Computed values

According to vdW-DF-cx, MgHgSn2P4 (I-4) (-0.8% uniaxial strain along [001]) has a mean atomic volume of 25.4 Å³ per atom.
At the r2SCAN+rVV10 level, MnRh2 (C2/m) (remark: not the ground state) shows a mean atomic volume of 13.7 Å³ per atom.
According to r2SCAN meta-GGA, BeS4Zn3 (P-4m2) has a frequency of the lowest Γ-point optical mode (negative values denote imaginary frequencies) of 82.81 cm⁻¹, an average ε∞ of 5.314, a long-wavelength refractive index n∞ averaged over polarisation directions of 2.305 and a birefringence (ne − no) of 0.017.
At the PBEsol+U+SOC level, DyPtSb (F-43m) shows a total magnetic moment per atom of 1.64 μB/atom.
According to EAM (force field), L10 AuCu (uniaxial strain ∥ [110]: +2%) (remark: doubtful: it relaxed to a cell whose proportions differ from the given one's by over 8%; without LO-TO splitting) has a highest-frequency Γ mode without LO–TO splitting of 198 cm⁻¹.
According to GGA-PBEsol, Ni8SnGe (C2/m) has a mean atomic volume of 12.6 Å³ per atom.
At the PET-MAD-S 1.6 (machine-learned potential) level, Al3BP3Sb (Pmm2) shows a G_Hill of 43.65 GPa, a Hill Young's modulus EH of 111.5 GPa, a Poisson's ratio (Voigt–Reuss–Hill average) of 0.277, a Vickers hardness HV from an empirical formula of 6.591 GPa, a longitudinal wave velocity of the polycrystalline aggregate of 6.661 km/s and an aggregate shear-wave velocity VS of 3.701 km/s.
According to OFR2, MgTiZnPt (F-43m) has a mean atomic volume of 15.3 Å³ per atom.
According to r2SCAN meta-GGA, ordered MgTe0.5Se0.5 (Pmc21) has a mean phonon thermal conductivity κph at a temperature of 300 K of 11.03 W/(m K) and an orientation-averaged phonon thermal conductivity at 300 K for isotopically pure material of 11.69 W/(m K).
At the HSE12 level, La2NiO2 (I4/mmm) shows a computed Eg of 0.00 eV.
According to PBEsol+D3(BJ), CsCaN3O6 (R3) has a mean atomic volume of 14.6 Å³ per atom.
At the GGA-PBEsol level, HfGeO4 (hafnium germanate) (C2221) shows an elastic-constant Debye temperature TD of 264.3 K.
At the r2SCAN meta-GGA level, Mg2CdHgSe4 (I-4) shows an electron effective mass of 0.16 m0.
At the PET-OMat-S (machine-learned potential) level, MgRh2Si (Fm-3m) shows a mean atomic volume of 13.5 Å³ per atom.
According to optB88-vdW, ordered CdSe0.8Te0.2 (I4/m) has an enthalpy of formation of -0.46 eV per atom.
According to r2SCAN+D3(BJ), Al4As3PSi4 (Cm) has a mean atomic volume of 21.4 Å³ per atom.
At the r2SCAN meta-GGA level, Ca3Y (Pm-3m) shows a mean atomic volume of 40.3 Å³ per atom.
At the GGA-PBEsol level, Mg3Hf5Zr (Cm) shows an enthalpy of formation of 0.05 eV per atom.
At the vdW-DF level, CuHg2InTe4 (Cm) (+2.4% (010) biaxial strain) shows an E(ε) − E(0) of 7.238 meV per atom and an average in-plane normal stress (+ tensile, − compressive) of 1.289 GPa.
At the GGA-PBEsol level, CuIn2Ni (P4/mmm) (lattice parameters set to Mg2NiCu values) shows a computed Eg of 0.00 eV.
At the TASK level, CdMgPbTe4Zn (P2/m) shows a computed Eg of 0.54 eV.
According to DFT-LDA, CGe4Sn (I-4m2) (pressure: 3 GPa) (remark: without LO-TO splitting) has a highest-frequency Γ mode without LO–TO splitting of 523 cm⁻¹.
At the GGA-PBEsol level, Zr2Cu2Ag2InAl (P-4m2) (remark: without LO-TO splitting) shows a highest-frequency Γ mode without LO–TO splitting of 250 cm⁻¹.
At the SevenNet-0 (machine-learned potential) level, Cu2PtTi (Cmcm) (remark: without LO-TO splitting) shows a highest-frequency Γ mode without LO–TO splitting of 179 cm⁻¹.
According to AM05, GaIr2Mg (P4/mmm) (-1.5% (100) biaxial strain) has an average DOS within approximately ±0.2 eV of the Fermi level of 0.297 states/eV per atom and an avg. Fermi velocity vF of 8.216 10⁵ m/s.
According to HSE12s, As2Li2MgZn (P-4m2) (remark: doubtful) has an electron effective mass of 0.31 m0.
According to LAK, ordered Si0.5Sn0.5 (P63mc) (pressure: 1 GPa) has a computed Eg of 0.77 eV.
At the SevenNet-0 (machine-learned potential) level, LaCu2InO4 (P-3m1) (+3% biaxial strain in the (0001) plane, other dimensions held) (remark: without LO-TO splitting) shows a highest-frequency Γ mode without LO–TO splitting of 695 cm⁻¹.
At the DD-r2SCANH level, InAlPSb (P2221) shows a computed Eg of 1.10 eV.
According to GGA-PBEsol, Bi3In6SeTe2 (C2/m) has a bulk elastic modulus of 50 GPa.
At the r2SCAN meta-GGA level, Cu4S3Se3Zr2 (Cm) shows a mean atomic volume of 20.2 Å³ per atom.
At the GGA-PBEsol level, Al5Bi2PSb2 (Imm2) shows an enthalpy of formation of -0.06 eV per atom.